Computed values

Compound  Space group  Method  Remark  Result
CsAsS2  R3m  r2SCAN meta-GGA  -  heat of formation -0.7 eV/atom
Tb2RuAl3  R-3m  DFT (PBE)  4f moments left out  net spin moment 0.0 μB per atom
PtBrCl  Pmn21  r2SCAN+rVV10  -  average volume per atom 24 Å³/atom
SrCa3Mg2P4  P21  HSE06 hybrid DFT  -  calculated minimum direct band gap 2.22 eV
HgHfN2  R-3m  r2SCAN+rVV10  -  average volume per atom 15 Å³/atom
Ba2Co2O5  Cc  r2SCAN meta-GGA  -  mass density 5.97 g/cm³; E_coh 5.14 eV/atom
MnZn  Fd-3m  r2SCAN meta-GGA  -  heat of formation -0.1 eV/atom
CrTaO2(OH)4  P1  r2SCAN meta-GGA  -  calculated minimum direct band gap 2.54 eV